First-principles data

Q: What does PBE give for trigonal Al2 O6 Sc1 Ti1 (P-3m1) (in the ScYAl2O6 lattice)?
A: The DOS near EF (about ±0.2 eV) is 0.274 states/eV per atom, the spin polarisation in the vicinity of the Fermi level is 100 % and the maximum atom-resolved spin moment is 0.737 Bohr magnetons.

Q: What does PBE+D3 give for CsCl-type MgAg (under 4 GPa)?
A: The DOS near EF (about ±0.2 eV) is 0.269 states/eV per atom and the Fermi-surface average of vF is 13.70 10⁵ m/s.

Task: estimate the PBE result for monoclinic La1 Si4 Zr3 (Pm) (-2.25% biaxial (001) strain at constant perpendicular cell length).
Answer: DOS near EF (about ±0.2 eV) 0.437 states/eV per atom, strain energy per atom 17.56 meV atom⁻¹ and average in-plane normal stress (+ tensile, − compressive) -6.678 GPa

Task: estimate the PBEsol result for sudburyite (palladium antimonide).
Answer: DOS near EF (about ±0.2 eV) 0.461 states/eV per atom, Fermi-surface average of vF 7.578 10⁵ m/s and melting point 1018 K
As measured, it has a melting point of 1073 K (thermal analysis).